Calculated properties

formula & space group & system & theory & remark & result \\
\hline
(100) AlPt$_2$Sc$_3$ surface & Immm & 3.5 Å thick & r2SCAN & - & work function 3.0 eV \\
SrNiAl2 & Cmcm & - & rev-vdW-DF2 & - & density of states within about 0.4 eV of the Fermi level 0.507 states/eV per atom \\
MnLi$_2$TeO$_6$ & C2 & neutral Te-on-Li antisite (6-fold site), 30 atoms per supercell & RS-DDH & doubtful & computed widest gap near the Fermi level 2.431 eV \\
AlTiBr$_6$ & R$\bar{3}$ & - & r2SCAN & - & lattice constant a 6.442 Å; lattice constant c 17.41 Å; density 4.415 g/cm³; mean distance to the nearest neighbour 2.532 Å; mean distance from Br to its 2 nearest neighbours 2.557 Å \\
Al$_4$Ga$_2$N$_3$P$_3$ & Cm & Cd substitutional on Ga (4-fold site), substitution level 1/4 & vdW-DF2 & doubtful: it includes the strain energy of another functional's geometry & substitution energy 1.6 eV \\
Nb$_3$TaZr$_2$N$_2$ & Imma & - & PET-OMat-S (machine-learned potential) & - & energy of formation -0.9 eV/atom \\
OsYRa$_2$O$_6$ & I4/mmm & neutral Y-on-Os antisite, 40 atoms per supercell & PBEsol & not the ground state; doubtful: the moment doesn't fit the electron count, so bands are partly filled on this k-mesh & density of states within about 0.4 eV of the Fermi level 0.311 states/eV per atom; spin polarisation near the Fermi level 56.01 %; net spin moment of the cell 6.535 μB; largest spin moment on one atom 1.031 μB \\
HfTe$_2$ & R$\bar{3}$m & - & HSE06+D3(BJ) & - & computed band gap 0.0 eV \\
Al$_7$GeC$_4$O$_4$ & R3m & intermediate pair & TPSS & doubtful: it includes the strain energy of another functional's geometry & interaction energy of the pair (negative for attraction) -1.113 eV \\
Sr2CaAu2 & P4/mbm & (101) surface, 11.8 Å film & MS-PBEl & - & work function 2.6 eV \\
PdK$_3$H$_5$ & P4/mbm & Ba substitutional on K (10-fold site), substitution level 1/12 & r2SCAN & - & lattice constant a 7.356 Å; lattice constant c 5.796 Å; mean distance from the doped site to its 10 nearest neighbours 2.926 Å; change in volume per atom 0.448 % \\
scheelite-type LuPO$_4$ & - & neutral Li in an interstitial position, 24 atoms per supercell & r2SCAN & - & net spin moment of the cell 1 μB; largest spin moment on one atom 0.155 μB \\